First-principles data

Calculations on BiLi2SbS6 [R-3] with PET-OMat-S (machine-learned potential) yield a wavenumber of the lowest-lying optical phonon at the Brillouin zone centre (negative if imaginary) of 42.88 cm^-1.
Calculations on wurtzite beryllium monoxide (+1% (0001) biaxial strain) with PBEsol yield a wavenumber of the lowest-lying optical phonon at the Brillouin zone centre (negative if imaginary) of 326.0 cm^-1 and a mean high-frequency relative permittivity of 3.127. Experimentally, unstrained BeO (P63mc) has an electronic permittivity of 2.9 (square of refractive index).
With MACE-MPA-0 (machine-learned potential), we obtain for Ti3Nb2N5 [I4/mmm] a wavenumber of the lowest-lying optical phonon at the Brillouin zone centre (negative if imaginary) of 72.12 cm^-1.
Calculations on La2CdMoO6 [R-3] with MACE-MPA-0 (machine-learned potential) yield a wavenumber of the lowest-lying optical phonon at the Brillouin zone centre (negative if imaginary) of 52.85 cm^-1.
Calculations on SnCdSSe [Pmm2] with revPBE yield a wavenumber of the lowest-lying optical phonon at the Brillouin zone centre (negative if imaginary) of 39.49 cm^-1.
With PBEsol, we obtain for PbFCl-type PbFI a wavenumber of the lowest-lying optical phonon at the Brillouin zone centre (negative if imaginary) of 40.20 cm^-1, a mean high-frequency relative permittivity of 5.978 and a directionally averaged long-wavelength refractive index of 2.445.
Calculations on Mg4Pd [Ccce] with PBEsol yield a wavenumber of the lowest-lying optical phonon at the Brillouin zone centre (negative if imaginary) of 34.86 cm^-1.
Calculations on MoNbN2 [P-3m1] with PBE yield a wavenumber of the lowest-lying optical phonon at the Brillouin zone centre (negative if imaginary) of 188.0 cm^-1.
Calculations on Au5Sr [P6/mmm] with PBE yield a wavenumber of the lowest-lying optical phonon at the Brillouin zone centre (negative if imaginary) of 39.50 cm^-1.
With r2SCAN, we obtain for Y2La4O9 [R3] (+1% (0001) biaxial strain) a wavenumber of the lowest-lying optical phonon at the Brillouin zone centre (negative if imaginary) of 83.21 cm^-1.
Calculations on Hf2ZrS6 [P-3m1] with PBE+D3(BJ) yield a wavenumber of the lowest-lying optical phonon at the Brillouin zone centre (negative if imaginary) of 21.94 cm^-1, a mean high-frequency relative permittivity of 9.397 and a directionally averaged long-wavelength refractive index of 3.065.
With PBE+D3(BJ), we obtain for MoSTe [R3m] (+1.5% biaxial strain in the (0001) plane) a wavenumber of the lowest-lying optical phonon at the Brillouin zone centre (negative if imaginary) of 161.9 cm^-1.
Calculations on SnSi3 [P-4m2] (+2% biaxial strain in the (110) plane) with PBEsol yield a wavenumber of the lowest-lying optical phonon at the Brillouin zone centre (negative if imaginary) of 95.19 cm^-1.
Calculations on ZrSi5C3Ge3 [P3m1] with PET-MAD-S 1.6 (machine-learned potential) yield a wavenumber of the lowest-lying optical phonon at the Brillouin zone centre (negative if imaginary) of -49.65 cm^-1.
With r²SCAN+rVV10, we obtain for SnZrO4 [Cmmm] a wavenumber of the lowest-lying optical phonon at the Brillouin zone centre (negative if imaginary) of 116.6 cm^-1.
With BLYP+D3, we obtain for Zn5C2Te [P-62m] a wavenumber of the lowest-lying optical phonon at the Brillouin zone centre (negative if imaginary) of 55.94 cm^-1.
Calculations on GaB3SbN3 [R3m] with PET-OMat-S (machine-learned potential) yield a wavenumber of the lowest-lying optical phonon at the Brillouin zone centre (negative if imaginary) of 184.3 cm^-1.
With PBEsol, we obtain for CdHgTe2 [R3m] a wavenumber of the lowest-lying optical phonon at the Brillouin zone centre (negative if imaginary) of 24.04 cm^-1.
Calculations on BaSrO2 [R-3m] with r2SCAN yield a wavenumber of the lowest-lying optical phonon at the Brillouin zone centre (negative if imaginary) of 77.36 cm^-1 and a mean high-frequency relative permittivity of 3.739.
With PET-OMat-S (machine-learned potential), we obtain for Ga6Co6Mg [P6/mmm] a wavenumber of the lowest-lying optical phonon at the Brillouin zone centre (negative if imaginary) of 41.06 cm^-1.
With PBEsol, we obtain for HfSi5N8 [R-3m] a wavenumber of the lowest-lying optical phonon at the Brillouin zone centre (negative if imaginary) of 106.4 cm^-1, a mean high-frequency relative permittivity of 6.269 and a directionally averaged long-wavelength refractive index of 2.504.
Calculations on Sc3Au3Ba2O8 [R32] with MACE-MPA-0 (machine-learned potential) yield a wavenumber of the lowest-lying optical phonon at the Brillouin zone centre (negative if imaginary) of -240.7 cm^-1.
Calculations on Ga3InSe4 [P3m1] with r²SCAN+rVV10 yield a wavenumber of the lowest-lying optical phonon at the Brillouin zone centre (negative if imaginary) of 19.07 cm^-1.
With PBEsol, we obtain for Sn3N4 [I-43d] a wavenumber of the lowest-lying optical phonon at the Brillouin zone centre (negative if imaginary) of 67.18 cm^-1.